{"compound": "K2Pb2Ti2O7", "space_group": "P-3", "method": "r2SCAN with the gap of HSE06, with independent particles", "max. principal optical refractive index extrapolated to zero photon energy": 1.96, "effective single-oscillator energy [eV]": 7.5}